First-principles data

Compound; System; Functional; Remark; Shortest nonbonded As···H distance between adsorbate As and surface H [Å]; Largest As-H bond length change, adsorbed minus free molecule [Å]
AsH₃ adsorbed on α-cristobalite SiO₂(101) with 2.4 × 10¹⁴ OSiMe3 and 2.4 × 10¹⁴ OH per cm²; coverage 0.61 × 10¹⁴ cm⁻², molecular state; r2SCAN+rVV10; one of several forms of this termination; 2.78; -0.004
AsH3 adsorbed on Si(100)-(2×1), with one NH2 and one H on each dimer, and every NH2 on the same side of the row; coverage 0.85 per nm², intact; r2SCAN+rVV10; -; 2.93; 0.004
AsH₃ on Ge(100)-(2×1) with each dimer atom capped by a single H; coverage 0.78 × 10¹⁴ cm⁻², molecular state; r2SCAN+rVV10; -; 2.93; 0.005
AsH3 adsorbed on θ-TaN(0001), with a full layer of NH in the places of the next N; coverage 1.12 per nm², intact; r2SCAN+rVV10; an idealized termination; 2.87; 0.004